Calculated properties

PBE0-D3(BJ) on a saddle from the learned potential OrbMol-v2 gives the vapor-phase conversion of PtF₆ to Pt(CH₃CH(CH₃)O)F₅ by protonolysis with CH₃CH(CH₃)OH (byproduct HF) (remark: not checked against measurements; DFT didn't confirm this saddle; strong spin-orbit coupling is left out) an electronic energy of the step 1 of 2 transition state on the triplet surface relative to separated reactants of -36.2 kJ/mol.